DFT results

When the band of the Si-O stretch of OH bonded to Si (mixed with the motion of the slab's own bonds; 4 modes per cell) at the reacting site after the step O-HfCl3* + glycol → O-HfCl2(OCH2CH2OH)* + HCl (earlier: HfCl4 binds at O-H and loses Cl as HCl) on hydroxylated (101) face of α-cristobalite SiO₂ with 4.9 OH nm⁻² present as single silanols (1.6 nm² supercell) is calculated with PBEsol (remark: such values missed their lab check in r2SCAN+rVV10; another conformer than in r2SCAN+rVV10; the product may have lower forms), the intensity-weighted centroid of the harmonic frequencies is 954 1/cm. When a substitutional tungsten impurity at the hafnium site neighboring a substitutional silicon impurity at the hafnium site in monoclinic hafnium dioxide (charge +1, C1 symmetry, local vibrational mode: the 2nd highest of 2, mainly a stretch of O-Si) is calculated with PBEsol at r2SCAN's lattice (remark: its lab check passed, but had no case like this), the harmonic wavenumber is 840 1/cm. When the band of the rock of CH3 bonded to Pt (6 modes per cell) at the reacting site after the step Pt(MeCp)Me3 → C9H15Pt* + H* (Pt(MeCp)Me3 dissociates at a C-H bond of the ring's methyl) on ruthenium(0001) carrying a quarter monolayer of oxygen in hcp hollows, (2×2) (1.0 nm² supercell) is calculated with PBEsol (remark: such values missed their lab check in r2SCAN+rVV10; the product may have lower forms), the intensity-weighted centroid of the harmonic frequencies is 841 1/cm. We ran r2SCAN+rVV10 on the band of the antisymmetric N-H stretch of hydrogen-bonded NH2 bonded to Si (one mode per cell) at the reacting site after the step N-H* + Si(nPr)(OMe)3 → N-Si(nPr)(OMe)2* + MeOH on β-Si₃N₄(0001) with 6.0 NH₂/nm² and 6.0 NH/nm² (1.5 nm² supercell) (remark: such values missed their lab check in r2SCAN+rVV10; the product may have lower forms) and found that its harmonic wavenumber is 3584 1/cm and its harmonic wavenumber with deuterium substituted for hydrogen is 2640 1/cm. We ran rev-vdW-DF2 on the band of the Ga-O stretch of OH bonded to Ga and Hf (one mode per cell) at the reacting site after the step O-H* + HfCl4 → O-HfCl3* + HCl on amorphous InGaZnO4 with 6.9 OH per nm² (1.2 nm² cell) (remark: such values missed their lab check in r2SCAN+rVV10; one small patch, and a learned potential made the glass; the product may have lower forms) and found that its harmonic wavenumber is 483 1/cm. We ran HSE06 at r2SCAN's lattice on a substitutional iron impurity at the gallium site neighboring a substitutional boron impurity at the gallium site in α-gallium mononitride (charge 0, C1 symmetry, local vibrational mode: the 3rd highest of 7) (remark: may lie within the host's longitudinal optical band) and found that its harmonic wavenumber is 768 1/cm. We ran HSE06 at r2SCAN's lattice on interstitial fluorine neighboring a substitutional scandium impurity at the silicon site in 4H-carborundum in No. 186 (4H polytype, charge -2, Cs symmetry, local vibrational mode: the 3rd highest of 4, mostly of atoms other than the defect's F, in a phonon gap) (remark: its lab check passed, but had no case like this) and found that its harmonic wavenumber is 672 1/cm.